monoclinic InGaZnO4 (indium gallium zinc oxide) (space group #10), Ag_{Ga} defect, Ga and Zn ordered in rows, charge -1, spin 1/2, about Cs symmetry, nucleus: Ga with 5 O at 1.90 to 1.97 Å, 3.08 Å from the atom with the most spin
functional: DD-PBE0 on HSE06 geometries
⁶⁹Ga quadrupolar coupling constant CQ: -10.8 MHz
atomic spin population (Voronoi partitioning): -0.002 electrons

oxygen vacancy (V_O) in amorphous indium gallium zinc oxide with In:Ga:Zn = 4:2:3, 168-atom cell, configuration 4
functional: HISS + transition-state theory with r2SCAN prefactors
remark: a learned potential made the glass; not checked against measurements
log10(D [cm²/s]) (q = +2, T = 100 °C): -19.4
log10(D [cm²/s]) (q = +2, T = 200 °C): -15.7
log10(D [cm²/s]) (q = +2, T = 300 °C): -13.2
log10(D [cm²/s]) (q = +2, T = 400 °C): -11.5

hydroxylated (101) surface of α-cristobalite SiO2 with 4.9 single silanol groups nm⁻², etch step (*CH2)2(*O)SiF + HF(g) → (*CH2)(*O)SiF2 + *CH3 (HF breaking the Si-C back bond; CH2 in place of two of the site's O neighbours), simulation cell with a 1.63 nm² cross-section parallel to the surface
functional: rev-vdW-DF2//r2SCAN+rVV10
remark: not checked against measurements
pre-reaction adsorption energy, negative for a bound state: -0.62 eV
reaction energy ΔEr from the isolated reactants to the product: -0.81 eV

L12 Al3Sc(111) / CsCl-type IrAl(110) junction, stack given from the bottom upwards, 5:12 matched surface cells, coherency strain up to 1.8%, azimuthal misorientation 19° between successive crystals' close-packed rows
functional: r²SCAN
remark: an idealized interface; a layer is distorted or partly rebuilt
interlayer spacing (between the lower Al3Sc and the upper IrAl): 2.25 Å
shortest Al-Al distance (between the lower Al3Sc and the upper IrAl): 2.66 Å
minimum Al–Ir separation between the underlying Al3Sc and the overlying IrAl: 2.48 Å
minimum Sc–Al separation between the underlying Al3Sc and the overlying IrAl: 2.75 Å
minimum Sc–Ir separation between the underlying Al3Sc and the overlying IrAl: 2.58 Å

tetragonal SnO2 (P42/mnm) doped with 5.7×10²⁰ cm⁻³ Mo (2.08% of the Sn sites), without spin-orbit coupling, periodic arrangement of neutral dopant atoms, undoped bulk r2SCAN cell dimensions
functional: TASK on r2SCAN geometries
remark: not checked against measurements
total magnetization per dopant atom: 1.99 μ_B
magnetisation projected onto the Mo atom: 1.80 μ_B
mag. moment on the atoms bonded to Mo: -0.12 μ_B

bare Ru(0001), reaction [C4H7O]* + Ru(chd)(CO)3 → [C4H7O]Ru(chd)(CO)2* + CO (Ru(chd)(CO)3 = tricarbonyl(1,3-cyclohexadiene)ruthenium) at a full inhibitor layer of butanal (bound by butanal → C4H7O* + ½ H2; 3.8 per nm²), less one molecule per cell,, 1.57 nm² cell, gas at 10 Pa
functional: transition-state theory on optB88-vdW//r2SCAN+rVV10
remark: not checked against measurements; from a constrained structure, not a true saddle; the top may be a constrained point on the way into the layer; with estimated vibrations
log10 of the rate constant from the adsorbed state in s⁻¹ at 250 °C: 5.2

interstitial C at the coincidence interface of C54 TiSi2(001) with Ru(0001), solute coverage of one atom per 0.79 nm², 1 surface cells matched to 3, twisted by 29.9°, Ru under 2% and 1.4% strain, shortest axis taken as a and longest as c
functional: r²SCAN
remark: this method missed its lab check; an idealized interface, with no sites tried inside the Ru; the conductor would break within itself first
change in ideal work of separation per segregant atom, Rice-Wang thermodynamic model, segregant on the Ru fracture surface (negative if embrittling): -1.36 eV
change in ideal work of separation per area, solute remaining on the Ru surface: -0.28 J m-2

amorphous Al2O3 with 7.2×10¹⁴ OH/cm², pyridine adsorbed, cell footprint 1.11 nm²
functional: rev-vdW-DF2//r2SCAN+rVV10
remark: not checked against measurements; includes a surface proton's move; one patch of a glass that a learned potential made; the slab has a lower form
E_ads of the molecule (negative = bound): -1.34 eV